DFT results

Ba$_{2}$LaCu$_{2}$TaO$_{9}$ (P4/mmm, no. 123) by DFT-r2SCAN → shear modulus 96 GPa, E-modulus 239 GPa
Hf3TiN2 (Amm2), (111) surface by DFT-r2SCAN → surface formation energy 2.57 J/m^2
MgPd3S4 (I4/mmm) by DFT-r2SCAN → shear modulus 42 GPa, E-modulus 111 GPa
Li$_{4}$Mg$_{2}$Mn$_{2}$Sc$_{3}$AlO$_{12}$ (C2, no. 5) by r2SCAN+U → ΔE vs. competing phases 43 meV atom⁻¹
Bi$_{3}$Se$_{2}$S$_{2}$ (C2/m, no. 12), (111) surface by r2SCAN+rVV10 (remark: perhaps lowered by a distortion) → surface formation energy 0.16 J/m^2
BeZnGaAlSbAsTe$_{2}$ (R3m, no. 160) by r2SCAN+rVV10 → E$_{form}$ -0.40 eV per atom
CsBiTeS (P2$_{1}$/c, no. 14) by r2SCAN+rVV10 → cell volume per atom 36.0 Å3/atom
BaTi$_{3}$SbAs$_{3}$ (Fmmm, no. 69) by r2SCAN+rVV10 → E$_{form}$ -1.03 eV per atom
NaZr$_{6}$C$_{3}$O$_{6}$ (P$\bar{3}$1m, no. 162) by DFT-r2SCAN → shear modulus 49 GPa, E-modulus 122 GPa
La5NSe4 (I4/m) by DFT-r2SCAN → volumetric mass density 6.43 g/cm³, ΔE vs. competing phases 63 meV atom⁻¹, E$_{coh}$ per atom 5.50 eV per atom, DOS at the Fermi level 0.51 per eV per atom
ZrGa$_{2}$Si (Cmcm, no. 63), (021) surface by DFT-r2SCAN → vacuum work function 4.27 eV
Cs$_{2}$K$_{2}$ZnIn$_{2}$As$_{4}$ (Pccm, no. 49) by DFT-r2SCAN → incompressibility 19 GPa
La2Pt (Pnma) by DFT-r2SCAN → volumetric mass density 8.50 g/cm³, E$_{coh}$ per atom 5.32 eV per atom
Mg$_{3}$SiPo (R$\bar{3}$m, no. 166) by r2SCAN+rVV10 → shear modulus 18 GPa, E-modulus 45 GPa
Y$_{2}$W$_{2}$O$_{7}$ (I4$_{1}$/a, no. 88) by r2SCAN+U → magnetic moment per atom 0.36 μ_B/atom
fluorite-type CoSi2 (Fm-3m) by DFT-r2SCAN → shear modulus 80 GPa, E-modulus 211 GPa [measured: Young's modulus = 160 GPa]
Ba$_{4}$InO (Cmcm, no. 63), (130) surface by r2SCAN+rVV10 (remark: perhaps lowered by a distortion) → surface formation energy 0.49 J/m^2
BSBr (Pca21) by HSE06+D3 → calculated bandgap energy 4.09 eV
V2W2O11 (P-1) by r2SCAN+D4 → E$_{form}$ -2.40 eV per atom
ZnBe3Te4 (P3m1), (11-22) surface by r2SCAN+rVV10 (remark: perhaps lowered by a distortion) → surface formation energy 0.59 J/m^2
LiClO4 (Pnma) by DFT-r2SCAN → shear modulus 18 GPa, E-modulus 45 GPa
ZnGa$_{26}$N$_{27}$ (F$\bar{4}$3m, no. 216) by DFT-r2SCAN → cell volume per atom 11.4 Å3/atom
GeSb$_{6}$Te$_{4}$ (R$\bar{3}$m, no. 166), NM calculation by r2SCAN+rVV10 → volumetric mass density 6.44 g/cm³, E$_{coh}$ per atom 2.86 eV per atom, DOS at the Fermi level 0.04 per eV per atom
GaAl4As3P2 (P21) by DFT-HSE06 → calculated bandgap energy 2.35 eV